When the carbon–platinum complex (Cᵢ–Pt_Si) in diamond cubic elemental silicon (charge +1, spin 1/2, about Cs symmetry, nucleus: Si with 1 C at 1.81 Å and 3 Si at 2.34 to 2.39 Å, 1.81 Å from the atom with the most spin) is calculated with DD-PBE0 on HSE06 geometries (remark: the isotropic part lacks core polarization), the isotropic ²⁹Si hyperfine parameter A_iso is 23.6 MHz and the anisotropic part b of the silicon-29 hyperfine interaction (where A∥ = a + 2b) is 0.80 MHz.